DFT results

rev-vdW-DF2//r2SCAN+rVV10 predicts that thiophene adsorbed on Si(111), with one H on each top Si atom (not dissociated, surface concentration 0.87E14 cm-2) (remark: not checked against measurements) has a ΔE_ads (negative means binding) of -0.31 eV.